Calculated properties

U2Co2Al (P4/mbm), Mn substituting for Co, 1 in 12
functional: GAM
remark: doubtful: it includes the strain energy of another functional's geometry
substitution energy: 0.64 eV

Ga3AlN4 (Fmm2), Sn substituting for Al, 1 in 4
functional: HSE06
substitution energy: 5.50 eV